With r2SCAN+rVV10, we obtain for the reaction Ru(tmm)(CO)3 → C7H5O3Ru* + H* (by C-H scission; Ru(tmm)(CO)3 = tricarbonyl(trimethylenemethane)ruthenium) at a full inhibitor layer of aniline (bound by aniline → C6H6N* + ½ H2; 2.7 per nm²) on bare W(110) (1.48 nm² cell) (remark: an unconfirmed saddle) a length of the reacting C–H bond in the transition-state structure of 1.36 Å, a length of the reacting H–W bond in the transition-state structure of 1.95 Å and a length of the reacting C–W bond in the transition-state structure of 2.29 Å.

Calculations on the reaction NiCp2 → C10H9Ni* + H* (by C-H scission; NiCp2 = bis(cyclopentadienyl)nickel) at a full inhibitor layer of aniline (bound by aniline → C6H6N* + ½ H2; 1.9 per nm²), less one molecule per cell, on bare Ru(0001) slab (simulation cell cross-section 1.57 nm²) with r2SCAN+rVV10 yield a length of the reacting C–H bond in the transition-state structure of 1.57 Å, a length of the reacting H–Ru bond in the transition-state structure of 1.66 Å and a length of the reacting C–Ru bond in the transition-state structure of 2.05 Å.